Calculated properties

We ran HSE06 ΔSCF on r2SCAN+rVV10 geometries on an O atom (bonded to C) of intact adsorbed CO on monoclinic HfO₂(001) after amination, with bridge-bonded NH₂ at 3.8 nm⁻² and bridge-bonded OH at 3.8 nm⁻² (coverage 0.95 per nm²) (remark: its lab check passed, but had no case like this; the surface is metastable, as it has a lower form; less sure, as electrons probably drifted into a level that the hole pulls down) and found that its core-level O 1s binding energy (from the vacuum level of the adsorbate-free surface, calibrated to one measured line) is 540.08 eV and its core-level O 1s binding-energy shift (relative to the substrate's own line) is 5.39 eV.
We ran PBEsol ΔSCF on r2SCAN+rVV10 geometries on a surface O atom (bonded to 2 Ga, and to Ga of the adsorbate; 1.7 Å below the adsorbate-free surface's top heavy atom; one of 2 alike) beside the adsorbed product of the step O-H* + O-GaEt2* → (O)2GaEt* + C2H6 (earlier: GaEt3 binds at O-H and loses Et as C2H6) on hydroxylated β-Ga₂O₃(010) at a terminal OH coverage of 5.8 nm⁻² and a bridging OH coverage of 5.8 nm⁻² (coverage 0.73 per nm²) (remark: its lab check passed, but had no case like this; the product may have lower forms) and found that its core-level O 1s binding energy (from the vacuum level of the adsorbate-free surface, calibrated to one measured line) is 535.65 eV and its core-level O 1s binding-energy shift (relative to the substrate's own line) is -0.12 eV.
We ran HSE06 ΔSCF on r2SCAN+rVV10 geometries on a surface O atom (bonded to 2 Zn, and to Cl of the adsorbate; 1.6 Å below the adsorbate-free surface's top heavy atom) beside reacted ClF3 (split into ClF2 (on O and Zn) and F (on Zn)) on wurtzite ZnO(10-10) face after fluorination to 11.9 F atoms per nm² (coverage 0.75 per nm²) (remark: its lab check passed, but had no case like this; the surface is metastable, as it has a lower form; other products may be lower; less sure, as electrons probably drifted into a level that the hole pulls down) and found that its core-level O 1s binding energy (from the vacuum level of the adsorbate-free surface, calibrated to one measured line) is 539.88 eV and its core-level O 1s binding-energy shift (relative to the substrate's own line) is 2.64 eV.
We ran HSE06 ΔSCF on r2SCAN+rVV10 geometries on a surface O atom (bonded to Si, and to Al of the adsorbate; 0.3 Å below the adsorbate-free surface's top heavy atom) beside the adsorbed product of the step O-AlEt2* → O-Al(CH2CH2)* + C2H6 (earlier: AlEt3 monomer binds at O-H and loses Et as C2H6) on hydroxylated α-cristobalite SiO₂(101) (single silanols, 4.9 OH/nm²) (coverage 0.61 per nm²) (remark: its lab check passed, but had no case like this; the product may have lower forms) and found that its core-level O 1s binding energy (from the vacuum level of the adsorbate-free surface, calibrated to one measured line) is 536.90 eV and its core-level O 1s binding-energy shift (relative to the substrate's own line) is -1.05 eV.